First-principles data

orthorhombic VKCl$_5$ in #44 / r2SCAN+U+rVV10 / hole mass (along a) 3.6 m_e / hole mass (along b) 42 m_e / hole mass (along c) 44 m_e